DFT results

Formula & Symmetry & Method & Remark & net magnetization [μB/atom] \\
\hline
orthorhombic Sc$_2$CuAs & Pmmn & r2SCAN & - & 0.00 \\
cubic Ti$_6$PdAu & F4$_1$32 & r2SCAN & the magnetic order is undecided & 0.00 \\